First-principles data

With r²SCAN, we obtain for orthorhombic Ti2Ir5Ge (Pbam) a reflectance (450 nm) of 61 %, a reflectance (550 nm) of 57 %, a reflectance (633 nm) of 57 % and a reflectance (650 nm) of 56 %.
Calculations on orthorhombic Sc2AlGe2 (Immm) with r²SCAN yield a shear modulus of 58.3 GPa, a Young's modulus of 145 GPa, a Poisson ratio of 0.24, a density of 4.72 g/cm³, a hydrostatic bulk modulus of 94.3 GPa and a universal anisotropy index of 0.32.
With r2SCAN+U, we obtain for tetragonal Mg30CoCrO32 (P4/mmm) an electron density of states mass of 9.1 m_e, an effective density of conduction states at 300 K of 6.9e+20 per cm³, a distance to the next conduction band of its spin of 0.08 eV, a distance to the conduction bottom of the other spin of 0.75 eV, a hole density of states mass of 23 m_e and an effective density of valence states at 300 K of 2.9e+21 per cm³.
Calculations on triclinic C10H14B2Cl4N2O4Pt (P-1) with r2SCAN+rVV10 yield a cohesive energy with spin-orbit coupling of 4.73 eV/atom.
Calculations on HfZn (Pm-3m) with r²SCAN yield a permittivity at 633 nm (ε1) of 5.7 and a permittivity at 633 nm (ε2) of 27.
With r2SCAN+rVV10, we obtain for triclinic KHSe3 (P-1) a mean Bader charge (K) of 0.81 e, a mean Bader charge (H) of -0.08 e and a mean Bader charge (Se) of -0.24 e.
Calculations on monoclinic Ba2LaTaO6 (C2/m) with r²SCAN yield an elastic constant (C46) of -10.1 GPa.
With r²SCAN, we obtain for tetragonal niobium nitride (I41md) an electrons per atom (filled shells, Nb 4d) of 3.5, a band centre from the valence band top (filled shells, Nb 4d) of -3.48 eV, an electrons per atom (filled shells, N 2p) of 4.1 and a band centre from the valence band top (filled shells, N 2p) of -5.08 eV.
With r²SCAN, we obtain for tetragonal ZrCoRhSi2 (I-4m2) a bulk modulus of 179 GPa.
Calculations on monoclinic Ba2Ag2Te3 (C2/m) with r2SCAN+rVV10 yield a bulk over shear modulus of 2.18, a longitudinal sound speed of 3.12 km/s, a transverse sound speed of 1.67 km/s, a mean sound speed of 1.86 km/s, a Debye temperature of 173 K and a minimum lattice thermal conductivity of 0.35 W/(m K).
With r²SCAN, we obtain for cubic magnesium peroxide (Pa-3) a field gradient Vzz (Mg) of 0.22 ×10²¹ V/m², a field gradient's asymmetry (Mg) of 0.00, a quadrupole coupling size (Mg) of 1.04 MHz, a highest NQR line (Mg) of 0.311 MHz, a field gradient Vzz (O) of 30.2 ×10²¹ V/m² and a field gradient's asymmetry (O) of 0.00.
With r²SCAN, we obtain for monoclinic Sc8As3Se4 (C2/m) an elastic constant (C11) of 192 GPa, an elastic constant (C12) of 30.4 GPa, an elastic constant (C13) of 30.2 GPa, an elastic constant (C22) of 189 GPa, an elastic constant (C23) of 30.6 GPa and an elastic constant (C33) of 189 GPa.
Calculations on triclinic C18H10F12I2N2 (P-1) with r2SCAN+rVV10 yield a mean Bader basin volume (C) of 8.5 Å³, a mean Bader basin volume (H) of 6.5 Å³, a mean Bader basin volume (N) of 14.8 Å³, a mean Bader basin volume (I) of 43.9 Å³ and a mean Bader basin volume (F) of 14.2 Å³.
Calculations on rhombohedral CuAu12Al6 (R-3) with r²SCAN yield a resistivity times mean free path along worst axis of 15.9 ×10⁻¹⁶ Ω m².
Calculations on Pd9CuSb2 (P4/mmm) with r²SCAN yield an interband ε2 (3 eV) of 13 and an interband ε2 (5 eV) of 6.1.
With r²SCAN, we obtain for orthorhombic ordered CuIn1.5Ga4.5 (Immm) an electrons per atom (filled shells, Ga 4s) of 1.2, a band centre from the Fermi level (filled shells, Ga 4s) of -6.04 eV, an electrons per atom (filled shells, Ga 4p) of 2.1 and a band centre from the Fermi level (filled shells, Ga 4p) of -3.99 eV.
With r2SCAN+rVV10, we obtain for rhombohedral Sr2BiBr (R-3m) a nearest neighbours (Sr–Bi) of 3.27 Å and a nearest neighbours (Sr–Br) of 3.40 Å.
Calculations on Pd3CuGe2 (Ibam) with r²SCAN yield an interband ε2 (3 eV) of 13 and an interband ε2 (5 eV) of 7.2.
With r2SCAN+rVV10 shifted to the HSE06 gap, we obtain for monoclinic C3H8ClNO2 (P21/c) a refractive index at 589 nm (along b) of 1.57, a refractive index at 589 nm (at 31° from a) of 1.63 and a refractive index at 589 nm (at 42° from c) of 1.64.
With r²SCAN, we obtain for Y4Rh4Ga (C2/m) a plasma frequency of 2.91 eV, a rms Fermi velocity of 3.58 ×10⁵ m/s, a resistivity times mean free path of 23.1 ×10⁻¹⁶ Ω m², a lowest plasma frequency of 2.06 eV, a highest plasma frequency of 3.71 eV and a resistivity times mean free path along best axis of 15.0 ×10⁻¹⁶ Ω m².
Calculations on Gd2IrAl4Ge2 (I4/mmm) with r²SCAN yield a states at the Fermi level of 0.22 per eV per atom.
Calculations on orthorhombic CoNi (Pmmn) with r²SCAN yield a mean interband ε2 from 800 to 2500 nm of 37.
Calculations on tetragonal SrAu2S4 (I41/a) with r²SCAN yield an elastic constant (C11) of 71.7 GPa, an elastic constant (C12) of 36.8 GPa, an elastic constant (C13) of 47.8 GPa, an elastic constant (C33) of 162 GPa, an elastic constant (C44) of 23.7 GPa and an elastic constant (C66) of 19.1 GPa.
Calculations on Sc3Ru2PdIn3 (P-62m) with r²SCAN yield a formation energy of -0.54 eV/atom.
With r²SCAN, we obtain for Hf6FeZn2 (P-62m) a mean Bader charge (Hf) of 0.83 e, a mean Bader charge (Fe) of -2.08 e and a mean Bader charge (Zn) of -1.44 e.
Calculations on rhombohedral La6RuPdPt2 (R3) with r²SCAN yield a quadrupole coupling size (Pd) of 101 MHz and a highest NQR line (Pd) of 30.2 MHz.
Calculations on triclinic Te2O3F2 (P-1) with r2SCAN+rVV10 yield a formation energy of -1.57 eV/atom.
With r²SCAN, we obtain for cubic Sc6Zn2CO (Fm-3m) a mean Bader basin volume (Sc) of 12.4 Å³, a mean Bader basin volume (Zn) of 34.6 Å³, a mean Bader basin volume (C) of 16.7 Å³ and a mean Bader basin volume (O) of 12.4 Å³.
Calculations on hexagonal CeMgCu2 (P63/mmc) with r²SCAN yield a mean Bader charge (Ce) of 1.24 e, a mean Bader charge (Mg) of 1.37 e and a mean Bader charge (Cu) of -1.30 e.
With r²SCAN, we obtain for rhombohedral CaY2Au4In (R-3m) a nearest neighbours (Y–Au) of 2.98 Å, a nearest neighbours (Ca–Au) of 3.01 Å and a nearest neighbours (Au–In) of 3.08 Å.
With r²SCAN, we obtain for tetragonal ordered Pt3In0.75Al0.25 (P4/mmm) an interband ε2 (0.5 eV) of 24, an interband ε2 (0.75 eV) of 28, an interband ε2 (1 eV) of 29, an interband ε2 (1.25 eV) of 24, an interband ε2 (1.5 eV) of 25 and an interband ε2 (2 eV) of 40.
Calculations on the 189Os Mössbauer spectrum of tetragonal SrOs2P2 (I4/mmm) with r²SCAN yield an isomer shift against a source of ¹⁸⁹Ir (Os) of 0.70 mm/s.